Computed values

compound & case & functional & remark & result \\
\hline
rearranged form of bare C54-TiSi2(001), after adsorbing 0.6 Cl per nm² & lateral cell area of 1.57 nm² & r2SCAN+rVV10 & a rebuilt layer, which a real surface needn't reach; from a provisional projection & bond-averaged Cl-Ti ICOHP for added Cl atoms with Ti coordination number 2 -2.80 eV; mean ICOBI per Cl–Ti bond, added Cl with 2 Ti neighbors 0.45 \\
TiN(100) + 2.8 Cl/nm² (adsorbed on the bare surface) & lateral cell area of 0.71 nm² & r2SCAN+rVV10 & from a provisional projection & bond-averaged Cl-Ti ICOHP for added Cl atoms with Ti coordination number 1 -4.26 eV; mean ICOBI per Cl–Ti bond, added Cl with 1 Ti neighbors 0.80 \\
initially clean rutile TiO$_{2}$(110) with 1.7 adsorbed HCl molecules per nm² & lateral cell area of 1.15 nm² & r2SCAN+rVV10 & from a provisional projection; sensitive to the slab's thickness & bond-averaged Cl-Ti ICOHP for added Cl atoms with Ti coordination number 1 -4.35 eV; mean ICOBI per Cl–Ti bond, added Cl with 1 Ti neighbors 0.89 \\